DFT results

1. NbFe4Si2 in P42/mnm: r²SCAN maximum local magnetic moment 2.42 μB, saturation magnetization 1.21 T, magnitude of the spin polarization at the Fermi level 6 %, energy change from FM to the most stable non-FM ordering 29 meV per magnetic atom
2. YFe2Co3 in P6/mmm: GGA-PBE maximum local magnetic moment 2.53 μB, saturation magnetization 1.23 T, magnitude of the spin polarization at the Fermi level 40 %, energy change from FM to the most stable non-FM ordering 84 meV per magnetic atom
3. MnBO3 in R-3: r²SCAN+U maximum local magnetic moment 4.21 μB, saturation magnetization 1.02 T, energy change from FM to the most stable non-FM ordering 26 meV per magnetic atom
4. K2PtSb in Cmcm: r²SCAN+rVV10 maximum local magnetic moment 0.13 μB, saturation magnetization 0.05 T, magnitude of the spin polarization at the Fermi level 41 %, energy change from FM to the most stable non-FM ordering 16 meV per magnetic atom
5. Zn2FeOCl5 in Pmm2: r²SCAN+U+rVV10 maximum local magnetic moment 3.85 μB, saturation magnetization 0.00 T, energy change from FM to the most stable non-FM ordering -153 meV per magnetic atom
6. FeSnF5 in P21: GGA-PBE maximum local magnetic moment 3.79 μB, saturation magnetization 0.00 T, energy change from FM to the most stable non-FM ordering -160 meV per magnetic atom
7. KNiCl3 in Imma: r²SCAN+rVV10 maximum local magnetic moment 1.52 μB, saturation magnetization 0.00 T, energy change from FM to the most stable non-FM ordering -196 meV per magnetic atom
8. YNiO3 in R-3: r²SCAN+U maximum local magnetic moment 1.47 μB, saturation magnetization 0.22 T, energy change from FM to the most stable non-FM ordering 30 meV per magnetic atom [lab value: YNiO3 (monoclinic perovskite, P21/c): ordered moment = 1.4 μB (for Ni, Ni2+ site of charge-disproportionated structure)]